DFT results

r2SCAN ΔSCF on r2SCAN+rVV10 geometries run on bare RuAl(110), Ru atom (bonded to 10 C) of intact adsorbed RuCp2, coverage 1.00 per nm² (remark: its lab check passed, but had no case like this; at best metastable, as a reacted form is lower; a charge-transfer final state, so the main line may lie higher; less sure for a transition metal in a compound) finished: core-level Ru 3d5/2 binding-energy shift (relative to the substrate's own line) = 1.81 eV, final-state (screening) part of the Ru 3d5/2 shift (relative to the substrate's own line) = 1.03 eV